Calculated properties

At the r2SCAN+rVV10 level, Ti3NbP5 (P-62m) shows a density of 4.59 g/cm³, an energy above competing phases of 323 meV/atom, a cohesive energy of 5.19 eV/atom and a states at Fermi level of 0.38 per eV per atom.
According to r2SCAN+rVV10, MoNSeO$_{7}$ (P1, no. 1) has a density of 3.39 g/cm³, an energy above competing phases of 76 meV/atom and a cohesive energy of 4.40 eV/atom.
Experiment gives MgTe (phase not stated) a cohesive energy of 571 kJ/mol (heats of formation). Experiment gives MgTe (wurtzite, P63mc) a density of 3.85 g/cm³. At the r2SCAN+rVV10 level, MgTe (Pm-3n, no. 223) shows a density of 3.05 g/cm³ and a cohesive energy of 3.04 eV/atom.
According to r²SCAN, YAg$_{3}$PdO$_{4}$ (C2/m, no. 12) has a density of 7.06 g/cm³, an energy above competing phases of 107 meV/atom and a cohesive energy of 4.37 eV/atom.
According to r2SCAN+rVV10, ScB3S6 (P21/c) has a density of 2.22 g/cm³, an energy above competing phases of 49 meV/atom and a cohesive energy of 5.02 eV/atom.
When Al2Se3 (phase not stated) is measured, the cohesive energy is 3.93 eV per atom (heats of formation). When Al2Se3 (α) is measured, the density is 3.91 g/cm³. At the r²SCAN level, Al$_{2}$Se$_{3}$ (R-3c, no. 167) shows a density of 4.70 g/cm³, an energy above competing phases of 87 meV/atom and a cohesive energy of 3.87 eV/atom.
According to GGA-PBEsol, Ti$_{2}$CrPt (Fm-3m, no. 225) has a density of 10.05 g/cm³, an energy above competing phases of 48 meV/atom and a states at Fermi level of 0.32 per eV per atom.
According to r²SCAN, ScGe$_{3}$N$_{5}$ (P3m1, no. 156) has a density of 5.36 g/cm³, an energy above competing phases of 159 meV/atom and a cohesive energy of 4.85 eV/atom.
According to r²SCAN, NiPd6Sb (Fm-3m) has a density of 11.18 g/cm³, a cohesive energy of 4.17 eV/atom and a states at Fermi level of 0.60 per eV per atom.
According to r2SCAN+U, BaLaMn2O5 (P4/nmm) has a density of 6.20 g/cm³, an energy above competing phases of -33 meV/atom and a states at Fermi level of 0.06 per eV per atom.
At the r²SCAN level, Sr3Fe2O5F2 (I4/mmm) shows a density of 5.09 g/cm³, an energy above competing phases of 18 meV/atom and a cohesive energy of 5.39 eV/atom.
At the r2SCAN+rVV10 level, Cr2SnTe5 (P3) shows a density of 6.46 g/cm³, an energy above competing phases of 26 meV/atom, a cohesive energy of 3.27 eV/atom and a states at Fermi level of 0.30 per eV per atom.